Simulation summary

SrLaAuSe₂S in Cmcm, No. 63, missing S atom (V_S) by r2SCAN+rVV10 with HSE06 band edges (remark: further charges may be stable) => emission linewidth at 300 K for electron capture by the +2 charge state 0.39 eV
scheelite-type BaWO₄ in I4₁/a, No. 88, substitutional Nb impurity at the W site (Nb_W) by r2SCAN with HSE06 band edges => emission linewidth at 300 K for electron capture by the 0 charge state 0.63 eV
Sr2CaWO6 in P21/c, La on Sr's site by r2SCAN with HSE06 band edges (remark: further charges may be stable) => emission FWHM at 300 K for hole capture in charge state 0 0.66 eV
CdZn7Se8 in F-43m, interstitial Se by r2SCAN with HSE06 band edges => emission linewidth at 300 K for electron capture by the +1 charge state 0.30 eV
gittinsite (CaZrSi₂O₇), substitutional Li impurity at the Ca site (Li_Ca) by r2SCAN with HSE06 band edges (remark: further charges may be stable) => emission linewidth at 300 K for electron capture by the 0 charge state 0.83 eV
lithium magnesium osmium hydride (LiMg₄Os₂H₁₃) in P6₃/mmc, No. 194, antisite Mg on the Li sublattice (Mg_Li) by r2SCAN with HSE06 band edges (remark: further charges may be stable) => emission FWHM at 300 K for hole capture in charge state 0 0.50 eV
ordered Ba₀.₅Sr₀.₅O in R3̄m, No. 166, missing O atom (V_O) by r2SCAN with HSE06 band edges (remark: further charges may be stable) => emission FWHM at 300 K for hole capture in charge state +1 0.48 eV
ordered GeSe₀.₇₅S₀.₂₅ in P1̄, No. 2, substitutional Ti impurity at the Ge site (Ti_Ge), crystallographic site 2i, (x, y, z) = (0.24, 0.62, 0.62) by DFT-HSE06 (remark: further charges may be stable) => emission linewidth at 300 K for electron capture by the +1 charge state 0.25 eV